Calculated properties

At the G0W0@ωB97X-D3(BJ)//ωB97X-D3(BJ) level, gaseous IrF2(OH) (name: difluoro(hydroxo)iridium) (remark: not checked against measurements) shows an ionization energy of occupied level 7, counted from the highest, degenerate levels grouped of 12.6 eV, an ionization energy of occupied level 8, counted from the highest, degenerate levels grouped of 13.7 eV, an ionization energy of occupied level 9, counted from the highest, degenerate levels grouped of 14.6 eV, an ionization energy of occupied level 10, counted from the highest, degenerate levels grouped of 14.8 eV, an ionization energy of occupied level 11, counted from the highest, degenerate levels grouped of 15.3 eV and an ionization energy of occupied level 12, counted from the highest, degenerate levels grouped of 15.4 eV.
At the DFT-r2SCAN level, an In atom (bonded to 6 O; to 5 O without the defect; 2.79 Å from the defect) at interstitial H (charge -1; as a hydroxyl; nearest metals Zn at 2.4 Å, In at 2.7 Å, In at 2.8 Å, In at 2.8 Å and Ga at 3.4 Å) in amorphous multicomponent oxide with In, Ga and Zn cations in a mole ratio of 4:2:3 (remark: such values missed their lab check, which had only other elements; a learned potential made the glass; it may ionize in a larger cell; metals trap two of the electrons, and in HSE06 such forms are almost never as stable as charge +1; includes a lasting rearrangement of the glass) shows a ¹¹⁵In NMR quadrupolar coupling parameter C_Q of -280 MHz and an asymmetry parameter η of the electric field gradient tensor of 0.88.
According to LAK on r2SCAN geometries, an O atom (bonded to 3 In; to 4 In without the defect; 3.77 Å from the defect) at an O vacancy (charge +2; the missing O was bonded to 3 In and 1 Zn; nearest metals Zn at 1.8 Å, In at 2.5 Å, In at 2.7 Å, In at 2.7 Å and Zn at 3.0 Å) in amorphous InZnO_x (In/Zn = 1/1) (remark: such values missed their lab check; a learned potential made the glass; includes a lasting rearrangement of the glass) has a nuclear quadrupole coupling constant C_Q of ¹⁷O of 3.01 MHz.
At the RPBE//rev-vdW-DF2 level, the reaction Sc(N(CH3)2)3* → Sc(CH3NCH2)(N(CH3)2)2* + H* on Al/Sc-terminated Al3Sc(111) precovered with 3.4 N(CH3)2 per nm² (simulation cell of 2.03 nm² in the surface plane) (remark: the surface itself rearranges; the layer rearranges into a higher form than its reference, and a lower one may exist) shows a saddle-point energy with respect to the gaseous reactant of 2.98 eV and an ETS(covered) − ETS(clean), both relative to the gas phase of 2.81 eV.
According to DD-PBE0 on HSE06 geometries, Ag_In in bixbyite In₂O₃ (space group Ia-3, #206) (charge -1, spin 1/2, on the In site with 6 O at a mean 2.19 Å, about C2 symmetry, nucleus: In with 6 O at 2.13 to 2.25 Å, 3.43 Å from the atom with the most spin, mean of 2 alike) (remark: the isotropic part lacks core polarization) has an isotropic part of the ¹¹⁵In hyperfine interaction of -19.8 MHz and a ¹¹⁵In anisotropic HF coupling A_aniso (A∥ = A_iso + 2A_aniso) of 0.28 MHz.
At the CCSD(T)//ωB97X-D3(BJ) level, the gas-phase dissociative electron attachment e⁻ + InMe2(SiMe3) → InMe(SiMe3) + CH3⁻ (remark: not checked against measurements) shows a thermodynamic threshold (T = 0 K) of 2.61 eV.
At the ωB97M-V/C-PCM//B3LYP-D4 level, aqueous-phase scission of the silicon–oxygen bond in Si(OH)₃-OSi(OH)₃ (a molecular model for SiO₂) by H₃PO₄ (associative path, 1 extra explicit water, 1 M etchant) (remark: this method missed its lab check; the change with temperature is unreliable) shows a log10 of the Eyring rate constant per bond (s⁻¹) at 80 °C and 1 M etchant of 0.7 and a log10 of the Eyring rate constant per bond (s⁻¹) at 160 °C and 1 M etchant of 0.9.
At the r2SCAN+rVV10 level, a single S adatom on monolayer 1T-PtSe2 shows a distance to the closest Se atom at the energetically most favorable site of 2.07 angstrom, a height above the topmost atom of the clean surface at the most stable adsorption site of 1.99 angstrom, an atoms-in-molecules (AIM) charge at the lowest-energy site of -0.37 e and an unsigned Hirshfeld spin moment of the adatom in its ground-state adsorption site of 0.00 Bohr magnetons.
According to DFT-r2SCAN, a Ga atom (neighbours O at 1.81, 1.81, 1.83 and 1.91 Å; nearest metal Ga at 2.83 Å) in amorphous InGaO_x (In/Ga = 1/5) (defect-free, melt-quenched sample 6) (remark: not checked against measurements; a learned potential made the glass) has a ΔEB(Ga 1s, initial state) with respect to the pristine-film Ga average of -0.11 eV.
According to r2SCAN+rVV10 on rescaled r2SCAN geometries, the F–vacancy complex in cubic Nb (space group Im-3m, #229) (fluorine uptake from HF with H₂ evolution, at a site bordered by 5 Nb, counting the cost of creating the vacancy) (remark: not checked against measurements) has a solution energy without ZPE correction of 1.70 eV and an impurity solution energy after r2SCAN zero-point correction of 1.63 eV.
According to DFT-r2SCAN, a Ni_Si substitutional defect at the Σ5 (310)[001] symmetric tilt GB in CoSi₂ (fluorite) (1 solute atom per 0.89 nm²) (remark: not checked against measurements) has a minimum segregation energy over all sites, relative to a substitutional site in bulk CoSi₂ (negative if bound) of -1.57 eV.
According to DFT-HSE06, the Zn_Al-Be_Al complex in AlN (ground-state structure at each charge state q) (remark: the spin is unsure; not checked against measurements) has an ε(0/-1) − E_VBM at ΔV/V = -1.5% (hydrostatic) of 0.781 eV, an ε(0/-1) − E_VBM at ΔV/V = +1.5% (hydrostatic) of 0.868 eV, an ε(0/-1) − E_VBM at -2% biaxial (001) strain of 0.941 eV, an ε(0/-1) − E_VBM at +2% biaxial (001) strain of 0.676 eV, a (0/-1) charge transition level above the VBM at -1% strain under uniaxial stress along [100], most favorable defect orientation of 0.851 eV and a (0/-1) charge transition level above the VBM at +1% strain under uniaxial stress along [100], most favorable defect orientation of 0.797 eV.
At the HSE06 (partly with r2SCAN force constants) + T-matrix and Boltzmann transport level, Cr_Al in zinc blende AlP (charge state +1, 2 unpaired electrons, free-carrier scattering neglected, defect concentration 1 × 10²⁰ cm⁻³) (remark: the same calculation in r2SCAN missed its lab check on dopants that give free carriers; the defect's scattering is probably a little low; leaves out scattering by the defect's spin or reorientation) shows an average phonon-defect relaxation rate 1/τ at 1 THz, force-constant change only of 0.064 ns⁻¹, an average phonon-defect relaxation rate 1/τ at 1.5 THz, force-constant change only of 0.35 ns⁻¹, an average phonon-defect relaxation rate 1/τ at 2 THz, force-constant change only of 1.2 ns⁻¹, an average phonon-defect relaxation rate 1/τ at 3 THz, force-constant change only of 7.3 ns⁻¹, an average phonon-defect relaxation rate 1/τ at 4 THz, force-constant change only of 36 ns⁻¹ and an average phonon-defect relaxation rate 1/τ at 6 THz, force-constant change only of 49 ns⁻¹.
According to ωB97M-V//PBE0-D3(BJ), the gas-phase reaction AlMeCl2(SMe2) → AlMeCl2 + Me2S (remark: this method missed its lab check) has a ΔrG (500 K, 1 bar) of 17 kJ mol⁻¹ and a ΔrG (700 K, 1 bar) of -16 kJ mol⁻¹.
At the r2SCAN+rVV10 with HSE06 band edges level, Ta_Pb in rock salt PbSe (remark: a further charge may be stable; this method missed its lab check) shows a q_max (stable charge states) of 3 e and a lower limit of the stable charge states of 0.00 e.
According to RPBE on r2SCAN+rVV10 geometries, a ferroelectric Pca2_1 HfO₂(001) film sandwiched between Hf-terminated HfN(111) electrodes under short-circuit conditions (8 cation layers, rock-salt HfN strained to match the film, abrupt interfaces, single domain, polarization referenced to cubic fluorite) (remark: not checked against measurements; the electrode is strained by up to 5.8%) has a normal component of the electric field within the film (negative if directed against the polarisation) of 4.1 MV/cm.